DFT results

At the r2SCAN level, the (110) facet of Li2In intermetallic (Cmcm, No. 63) (outermost layer Li, subsurface Li and In) shows a specific surface energy of 0.59 J/m^2. At the HSE06 level, the (10-10) facet of BaNbVO6 (barium niobium vanadium oxide) (P3, No. 143) (outermost layer a half-occupied layer of BaO2, subsurface V, from the bulk band edges) shows a valence band maximum below the vacuum level of 7.31 eV. According to r2SCAN with HSE06 band edges, aragonite-type PbCO3 has a p-type pinning level above the valence band edge of 1.25 eV. According to r2SCAN+rVV10, the (010) facet of CsAgUTe3 (cesium silver uranium telluride) (Cmcm, No. 63) (outermost layer a half-occupied layer of Cs, subsurface 2 Te) has a Cs surface-atom displacement along the outward normal, referenced to the slab center of -0.31 Å. According to r2SCAN with HSE06 band edges, a H interstitial in BaMg3(CO3)4 (R32, No. 155) (in the growth that favours it most) has a defect formation energy at mid-gap of 1.69 eV. According to HSE06, the (110) surface of CuGaSiSe4 (I-4) (ending in SiSe2 over CuGaSe2, from the bulk band edges) has a valence band maximum below the vacuum level of 6.29 eV. According to HSE06, Be on Si's site next to Sc on Si's site in 4H-SiC (P63mc) (remark: Be_Si–Sc_Si can rearrange into a lower defect; shallow levels aren't counted) has a minimum stable defect charge q of -3 e. According to HSE06, the (111) surface of Ni2GeO4 (Fd-3m) (ending in half a plane of Ni over 4 O, from the bulk band edges) has a valence band maximum below the vacuum level of 5.44 eV. At the r2SCAN level, a neutral missing Ba atom in BaBiO(BO3) (Pnma, No. 62) (Ba-rich) shows a formation enthalpy of 9.68 eV. At the r2SCAN level, the (103) facet of β-BaCu2S2 (outermost layer Cu, subsurface S) shows an energy of filled surface states above the top of the valence band of 0.39 eV and a mean tensile surface stress (τ_11 + τ_22)/2 of 0.7 N/m. According to HSE06, a Mg interstitial in zinc blende InAs (remark: further charges may be stable) has a (+/2+) level relative to the valence band maximum of 0.41 eV, a (+/2+) level's depth below the conduction band minimum of 0.01 eV, a (0/+) level relative to the valence band maximum of 0.43 eV and a (0/+) level's depth below the conduction band minimum of 0.00 eV. At the HSE06 level, a missing Ca atom in CaCdSn2Se4 (calcium cadmium tin selenide) (P2/m, No. 10) shows a (-/0) level relative to the valence band maximum of 0.00 eV, a (-/0) level's depth below the conduction band minimum of 0.27 eV, a (2-/-) level relative to the valence band maximum of 0.00 eV and a (2-/-) level's depth below the conduction band minimum of 0.27 eV. According to r2SCAN+rVV10, the (110) surface of BaAu2Se2 (I41/amd) (ending in half a plane of Au over BaSe2) has a theoretical surface band gap of 1.35 eV. At the r2SCAN level, the (110) facet of CaB4 (calcium boride) (P4/mbm, No. 127) (outermost layer B, subsurface 2 B) shows a work function φ of 4.51 eV. According to r2SCAN+rVV10, CdIn2GeAs4 (I-42m) has a minimum Ge–As interatomic distance of 2.44 Å, a minimum In–As interatomic distance of 2.63 Å and a minimum Cd–As interatomic distance of 2.65 Å. At the HSE06 level, the complex formed by an Ag dopant on a Cd site and an As dopant on a Te site in sphalerite-type CdTe shows an E_b for E_F at midgap (energy cost of separating the pair) of -0.33 eV and an E_b for E_F at the CBM (energy cost of separating the pair) of -0.56 eV. At the DD-RSH-CAM level, a Hf dopant on a Mo site in 2H-MoS2 (P6_3/mmc, No. 194) shows a ZPL for capture of a valence-band hole (initial charge state -2) of 0.80 eV, a structural relaxation energy after a defect of charge -2 captures a hole of 0.02 eV, a PL peak position for radiative hole capture by the -2 charge state of 0.78 eV and a 300 K emission peak width (FWHM) for capture of a VBM hole by the -2 charge state of 0.07 eV. At the r2SCAN level, the (110) facet of EuNiSi2 (europium nickel silicide) (Cmcm, No. 63) (outermost layer Eu, subsurface Si) shows a mean tensile surface stress (τ_11 + τ_22)/2 of 1.4 N/m. According to r2SCAN, C on Si's site next to interstitial Cu in alpha-quartz SiO2 (P3221) (remark: the host may rearrange around C_Si–Cu_i(-1); C_Si–Cu_i can rearrange into a lower defect) has a (-/0) level relative to the valence band maximum of 4.43 eV. According to HSE06, an In dopant on a Cd site in ordered Mg0.5Cd0.5O (Cm, No. 8) (site 2a at 0.51 0 0.51) has a (0/+) level relative to the valence band maximum of 2.36 eV and a (0/+) level's depth below the conduction band minimum of 0.06 eV. According to r2SCAN+rVV10 with HSE06 band edges, CdSnAsP (I212121) has a p-type pinning level above the valence band edge of 0.03 eV and an n-type doping limit below the CBM of -0.52 eV. At the r2SCAN+rVV10 with HSE06 band edges level, a missing Sb atom in Sr2MgBiSb (strontium magnesium bismuth antimonide) (Cmc2_1, No. 36) shows a 0–0 transition energy for electron capture starting from charge state +2 of 0.86 eV, a reorganization energy for electron capture by the q = +2 defect of 0.26 eV, an average vibrational quantum for electron capture by a centre of charge +2 of 16 meV, a lower limit on the Huang–Rhys factor for electron capture by a center of charge +2 of 16.3, a classical activation energy for non-radiative electron capture by a centre of charge +2 of 0.34 eV and a peak emission energy E_em for electron capture at charge +2 (if radiative) of 0.60 eV. According to r2SCAN with HSE06 band edges, the Ti self-interstitial in PbTi3O7 (lead titanium oxide) (P2_1/m, No. 11) (remark: further charges may be stable) has a (3+/4+) level relative to the valence band maximum of 2.85 eV and a (3+/4+) level's depth below the conduction band minimum of 0.46 eV. At the r2SCAN level, a neutral missing B atom in NdRh2B2C (I4/mmm, No. 139) (B-rich) shows a formation enthalpy of 1.03 eV. According to DD-RSH-CAM, a missing O atom in MgTeO4 (P2/c, No. 13) (site 4g at 0.24 0.12 0.59) (remark: further charges may be stable) has a (+/2+) level relative to the valence band maximum of 2.16 eV, a (+/2+) level's depth below the conduction band minimum of 3.17 eV, a (0/+) level relative to the valence band maximum of 2.50 eV and a (0/+) level's depth below the conduction band minimum of 2.83 eV. At the r2SCAN with HSE06 band edges level, a missing O atom in β-AgVO3 (Cm, No. 8) (site 2a at 0.43 0 0.85) shows a (+/2+) level relative to the valence band maximum of 1.45 eV, a (+/2+) level's depth below the conduction band minimum of 1.40 eV, a (-/+) level relative to the valence band maximum of 2.27 eV and a (-/+) level's depth below the conduction band minimum of 0.58 eV. According to r2SCAN+rVV10 with HSE06 band edges, Ba13Sn8Si6As22 (I-42m, No. 121) has a p-type pinning level above the valence band edge of -0.07 eV and an n-type doping limit below the CBM of -0.11 eV. According to HSE06, the complex formed by a Ga dopant on a Zr site and a Si dopant on a Zr site in monoclinic ZrO2 (P2_1/c, No. 14) has an E_b for (Ga_{Zr}–Si_{Zr})[0] from Ga_{Zr}[0] + Si_{Zr}[0] (energy cost of separating the pair) of 0.96 eV and an E_b for (Ga_{Zr}–Si_{Zr})[-] from Ga_{Zr}[-] + Si_{Zr}[0] (energy cost of separating the pair) of 0.71 eV. According to r2SCAN, the (10-10) facet of ordered ZrSb0.5P0.5 (P6_3/mmc, No. 194) (outermost layer Sb (out of Zr2Sb), subsurface 2 Zr (out of Zr2Sb) and 2 P) has a mean tensile surface stress (τ_11 + τ_22)/2 of 0.4 N/m. According to r2SCAN, a neutral missing Al atom in ordered Ga0.25Al0.75As (P-43m, No. 215) (Al-rich) has a formation enthalpy of 4.61 eV. According to r2SCAN, the (10-11) facet of CaAl2Ge2 (calcium aluminum germanide) (P-3m1, No. 164) (outermost layer Al, subsurface Ge) has a specific surface energy of 0.65 J/m^2. According to r2SCAN, the (101) facet of T2-phase Ta5GeB2 (outermost layer B, subsurface Ta) has a work function φ of 4.21 eV.